DFT results

compound	symmetry	case	method	remark	result
initially bare Mo(100), then modified (added N: 7.6 per nm²)	-	recoil ejection of Mo from the surface, kick along the outward normal to the Mo atom, which has 9 Mo-Mo and 4 Mo-N bonds to the surface and lies 0.35 Å below the highest atom, 0.79 nm² cell at 0 K, one trajectory after a recoil of 7.991 eV	r2SCAN molecular dynamics	-	force pulling the Mo back (at 14.45 fs) 2.59 eV/Å; force pulling the Mo back (at 26.89 fs) 2.81 eV/Å; force pulling the Mo back (at 43.38 fs) 3.76 eV/Å; force pulling the Mo back (at 63.03 fs) 2.53 eV/Å; force pulling the Mo back (at 88.29 fs) 1.13 eV/Å; force pulling the Mo back (at 119.17 fs) 0.89 eV/Å
Ti	P63/mmc	close-packed steps (A and B in turn) on the (0001) surface, unreconstructed, one layer high, from the vicinal (0 1 -1 11) surface with terraces 13.8 Å wide, mean of two alternating steps	r2SCAN+rVV10 on rescaled PBEsol geometries	run without spin, though a magnetic state lies lower; such dipoles came out smaller than the few measured ones	step dipole moment per period (positive if it lowers the work function) 0.434 D